Computed values

r2SCAN molecular dynamics predicts that one impact of a neutral 25 eV Ar atom on p(2×2)-reconstructed Si(100) (initially bare, buckled dimers) after an uptake of 16.9 F atoms nm⁻² (θ = 0°, aim point 0.1 Å from the topmost Si atom, impact parameters 1.43 Å to F at 0.7 Å above the top and 1.53 Å to F at 0.7 Å above the top, T = 0 K, depth positive below the host's topmost atom and negative above) (remark: the total energy wasn't well conserved; one trajectory, not a mean) has a change in potential energy ΔU at t = 81.4 fs of 15.80 eV, a change in potential energy ΔU at t = 111.3 fs of 16.13 eV, a change in potential energy ΔU at t = 152.5 fs of 15.37 eV and a change in potential energy ΔU at t = 527.3 fs of 9.12 eV.

r2SCAN molecular dynamics gives the recoil ejection of HfF from the surface of rearranged form of amorphous HfO2 with F, then modified (O replaced by 2 F: 3.3 per nm²) (COM kick to HfF along the outward normal, E$_{recoil}$ = 15.9 eV, 6 Hf-F bonds to slab, group's Hf at depth 1.82 Å from topmost atom, A$_{cell}$ = 1.19 nm², T = 0 K, one run) (remark: may be off, as the trajectory didn't conserve energy well; a learned potential made the glass) a change in potential energy ΔU at t = 14.51 fs of 1.49 eV, a change in potential energy ΔU at t = 26.91 fs of 3.51 eV, a change in potential energy ΔU at t = 43.34 fs of 5.32 eV, a change in potential energy ΔU at t = 65.4 fs of 5.29 eV, a change in potential energy ΔU at t = 89.78 fs of 6.56 eV and a change in potential energy ΔU at t = 115.8 fs of 8.17 eV.